compound, system, functional, remark, result
near-interfacial Si DB (three back bonds to C) with added Cl in model 2 of a stack of SiO2 on {0001}-oriented 4H-SiC, "at a depth of 0.8 Å in 4H-SiC, measured from interface 1 between its Si face (0001) and SiO2", r²SCAN, "one site in one model; the site was built around H, so may be tight; a lower structure may be missing; not checked against measurements", binding energy (positive if bound) relative to a free Cl atom (charge 0 before and after) 2.77 eV; binding energy (positive if bound) relative to a free Cl atom (Fermi level at the VBM of 4H-SiC) 1.50 eV; binding energy (positive if bound) relative to a free Cl atom (Fermi level at mid-gap of 4H-SiC) 2.77 eV; binding energy (positive if bound) relative to a free Cl atom (Fermi level at the CBM of 4H-SiC) 2.68 eV
the gas-phase silylation In(CH3)3 + Si2Cl6 → In(SiCl3)(CH3)2 + SiCl3CH3, -, PW6B95-D3(BJ)//ωB97X-D3(BJ), not checked against measurements, reaction enthalpy at 298 K -80.6 kJ/mol